Simulation summary

| Formula | System | Functional | Remark | Result |
|---|---|---|---|---|
| amorphous SiO2 surface with OH at an areal density of 4.1 nm⁻² | N atom (in H8NSi3; bonded to 3 Si) of the adsorbed product of the step O-H* + SiH3(NSi2H6) → O-SiH2(NSi2H6)* + H2, coverage 0.69 per nm² | r2SCAN ΔSCF on r2SCAN+rVV10 geometries | not checked against measurements; one small patch, and a learned potential made the glass; the surface is metastable, as it has a lower form; the product may have lower forms | XPS chemical shift of N 1s vs. N bonded to 3 Si in SiH3(NSi2H6)(g) -0.27 eV; initial-state part of BE(N 1s) − BE(1s of N bonded to 3 Si in SiH3(NSi2H6) gas) 0.44 eV; final-state component ΔE_final of the N 1s shift from N bonded to 3 Si in SiH3(NSi2H6) gas -0.71 eV |
| β-Si3N4 | defect pair of antisite silicon on the nitrogen sublattice and a substitutional oxygen impurity at the nitrogen site, charge -2, on the N site with 3 Si at 1.73 to 1.74 Å, atom: N with 3 Si at 1.68 to 1.90 Å, 2.4 Å from the defect | HSE06 ΔSCF on r2SCAN geometries | such values missed their lab check | nitrogen 1s core-electron binding energy minus its value at the same site in the defect-free lattice -1.76 eV; N 1s BE shift referenced to the mean over N sites in the pristine host -1.66 eV |